r2SCAN+U gives ZnFe2F6 (space group P42/mnm) a calculated band gap Eg of 2.52 eV.

HSE06 predicts that RbCoRuCl6 (space group C2) has a calculated direct band gap of 2.11 eV.

r2SCAN predicts that ScRh2Si3 (space group I4/mmm) has a real part of the relative permittivity at 633 nm of -1.5 and an imaginary part of the dielectric function at 633 nm of 14.

r2SCAN predicts that Bi2GaAlO6 (space group P21/c) has a single-crystal elastic constant C44 of 127 GPa, a single-crystal elastic constant C55 of 108 GPa, a single-crystal elastic constant C66 of 70.6 GPa, a single-crystal elastic constant C15 of -0.2 GPa, a single-crystal elastic constant C25 of -0.4 GPa and a single-crystal elastic constant C35 of -1.6 GPa.

r2SCAN predicts that Ba6IrAu2 (space group Pnnm) has a volume per atom of 46.9 Å3/atom.

r2SCAN gives Ba3Ag2Al7 (space group R-3m) an ε2 at 3 eV excluding the intraband (Drude) term of 13 and an ε2 at 5 eV excluding the intraband (Drude) term of 4.3.

r2SCAN+rVV10 predicts that C18H20B2F6MnN12Sb (space group P-1) has a Bader partial charge averaged over Mn sites of 1.63 e, a Bader partial charge averaged over Sb sites of 3.39 e, a Bader partial charge averaged over B sites of 2.19 e, a Bader partial charge averaged over C sites of 0.30 e, a Bader partial charge averaged over N sites of -0.94 e and a Bader partial charge averaged over H sites of 0.04 e.

r2SCAN gives Pd7In5 (space group C2/m) a ⟨V_Bader⟩(Pd) of 18.7 Å^3 and a ⟨V_Bader⟩(In) of 16.5 Å^3.